First-principles data

Formula	Space group	System	Functional	Remark	Result	expt.
HfZn3	P4/mmm	-	HSE	-	V/N 16.5 A^3/atom	-
MgInAlSeS3	P1	-	r²SCAN	-	ε(0) 7.6	-
AuNiO2	R-3m	-	LDA+U	-	net magnetic moment μ 0.33 μ_B/atom	-
Sc4As3Se	Cmmm	on the lattice of Sc4Sb3Se	r2SCAN+SOC	-	density of states N(E) averaged over approximately EF ± 0.2 eV 0.342 states/eV per atom	-
Mg2ZnO3	P-6m2	-	GGA-PBEsol	-	formation energy -2.32 eV per atom	-
ZrRh2Li	P4/mmm	[110]–[001] shear strain: +2.4%	HSE	-	lowest q = 0 optical phonon frequency ν_opt (minus sign if imaginary) 129.1 cm^-1	-
LaTaAsO	P4/nmm	-	MACE-MPA-0 (machine-learned potential)	-	bulk modulus 125 GPa	-
scheelite-type calcium tungsten oxide	-	3 GPa	r2SCANh	-	theoretical direct band gap 5.392 eV	-
Ra2ZrSnO6	Fm-3m	-	r²SCAN	-	formation energy -2.97 eV per atom	-
SrSnF6	R-3	with the lattice vectors of BaSnF6	r²SCAN	-	average nearest-neighbor distance 2.075 angstrom; avg. NN distance at the Sr site (12 neighbors) 2.823 angstrom	-
ordered Cs0.25Rb0.25K0.5Cl	P2/m	-	HSE	-	formation energy -2.07 eV per atom	-
YAuAgGa	Imm2	-	HSE	-	V/N 19.7 A^3/atom	-
In4AlP5	I-4m2	-	r2SCAN+D3(BJ)-ATM	doubtful: it includes the strain energy of another functional's geometry	formation energy -0.43 eV per atom	-
ordered Sr2AsCl0.5Br0.5	P2/m	-	PET-MAD-S 1.6 (machine-learned potential)	-	bulk modulus 30 GPa	-
NbTi2RuN4	P3m1	-	PET-MAD-S 1.6 (machine-learned potential)	-	single-crystal elastic constant C44 171.2 GPa; Poisson's ratio (Voigt–Reuss–Hill average) 0.261; longitudinal acoustic velocity (polycrystalline average) 8.012 km/s; transverse sound velocity vt of the polycrystalline aggregate 4.554 km/s; Debye temperature (elastic) 698.2 K	-
La2Al2S	R-3m	-	HSE	-	theoretical band gap 0.00 eV	-
Na2HgBr2I2	P1	-	HSE	without LO-TO splitting	ω_max(Γ) 173 cm^-1	-
NiPd4Al5	P4/mmm	-	r²SCAN	-	density of states N(E) averaged over approximately EF ± 0.2 eV 0.314 states/eV per atom	-
Ti2Ge2O7	C2/m	with the lattice vectors of Ti2Si2O7	HSE	-	largest atomic spin magnetic moment 0.892 μB	-
CrB-type ScSi	Cmcm	at 2.5 GPa	PET-OMat-S (machine-learned potential)	-	lowest q = 0 optical phonon frequency ν_opt (minus sign if imaginary) 187.5 cm^-1	-
8H-SiC	P63mc	at 5 GPa	DD-RSH-CAM	-	theoretical band gap 2.89 eV	SiC (8H, P63mc) at ambient pressure: band gap 2.86 eV (indirect, exciton gap)
CdZn2STeSe	C2	-	GGA-PBEsol	-	bulk modulus 58 GPa	-
HfPt4S10	C2/m	-	evGW0@PBEsol	-	theoretical band gap 1.57 eV	-
Zn2PbSeS3	Cm	-	r²SCAN	-	formation energy -0.58 eV per atom	-
ScZr2MgN	P4/mmm	-	HSE	-	formation energy -0.82 eV per atom	-
In4PBiSb2	R3m	-	GGA-PBEsol	-	formation energy -0.03 eV per atom	-
SrAlGa4	P6/mmm	with the lattice vectors of SrMgGa4	r²SCAN	-	theoretical band gap 0.00 eV	-
Be4Se3O	P-43m	-2% axial strain in the [110] direction	GGA-PBEsol	-	V/N 13.8 A^3/atom	-
AgCuPS4	I-4	-	PET-OMAD-S (machine-learned potential)	-	V/N 20.7 A^3/atom	-
AlNb4	C2/m	-	HSE	-	lowest q = 0 optical phonon frequency ν_opt (minus sign if imaginary) 99.68 cm^-1	-
ordered Mo0.5W0.5O3	P4/n	-	HSE	doubtful: the cell and its end members may not have kept one structure	ΔE_mix vs. P4/ncc WO3 and P4/ncc MoO3 6.270 meV atom⁻¹	-
Ti3CuAl2	P3m1	-	r2SCAN+SOC	-	V/N 15.9 A^3/atom	-